Crystal & Case & Functional & Remark & Largest outward offset of the film's O from its terminal cation layer [Å] \\
\hline
short-circuited Ir(111)/Hf₀.₅Zr₀.₅O₂(111)/Ir(111) capacitor with the film in the ferroelectric Pca2_1 phase & 6 cation planes thick, ordered alloy, fcc Ir strained to fit the film, abrupt single-domain model, polarization counted from cubic fluorite, with 1/2 O added and 1/2 H added for each outermost cation at its top interface, polarized toward the top interface, at the interface that the polarization points toward & r²SCAN+rVV10 & not checked against measurements; the film reconstructed here & 1.28 \\
MFM capacitor at V = 0 (film: Pca21 ZrO₂ (001), both electrodes: W (110)) & 8 cation planes thick, bcc W strained to fit the film, abrupt single-domain model, polarization counted from cubic fluorite, with 1/2 O removed and 1/2 N added for each outermost cation at its top interface, polarized away from the top interface, at the interface that the polarization points away from & r²SCAN+rVV10 & not checked against measurements & 1.73 \\
TiN/o-ZrO₂/TiN stack in short circuit ((001)-oriented Pca2_1 film, Ti-terminated (111) electrodes) & 8 cation planes thick, rock-salt TiN strained to fit the film, abrupt single-domain model, polarization counted from cubic fluorite, with 1/2 O removed and 1/2 N added for each outermost cation at its top interface, polarized away from the top interface, at the interface that the polarization points away from & r²SCAN+rVV10 & not checked against measurements & 1.65 \\